Calculated properties

DFT-r2SCAN gives MoO$_{6}$Y$_{2}$ (space group I-42m) (remark: doubtful) a m$_{h}$* (harmonic average over directions) of 2.295 m_e.
DFT-PBEsol gives Cs$_{3}$O$_{4}$V (space group Imm2) (remark: doubtful) a m$_{h}$* (harmonic average over directions) of 3.974 m_e.
DFT-HSE06 gives Au$_{2}$CaSSiTe$_{3}$ (space group Cm) (remark: doubtful) a m$_{h}$* (harmonic average over directions) of 0.428 m_e.
DFT-r2SCAN predicts that Cd2Pb2S3Se (space group Pmm2) has a m$_{h}$* (harmonic average over directions) of 0.773 m_e.
DFT-r2SCAN predicts that CuF$_{6}$P (space group Fm-3m) (remark: doubtful) has a m$_{h}$* (harmonic average over directions) of 6.623 m_e.
DFT-r2SCAN predicts that Mg$_{2}$Se$_{2}$TeZn (space group I-4m2) has a m$_{h}$* (harmonic average over directions) of 0.704 m_e.
TASK predicts that CsLuO$_{2}$ (space group P6$_{3}$/mmc) has a m$_{h}$* (harmonic average over directions) of 1.349 m_e.
GLLB-SC gives BaBr$_{4}$Sr$_{3}$Te$_{2}$ (space group Pm) a m$_{h}$* (harmonic average over directions) of 0.886 m_e.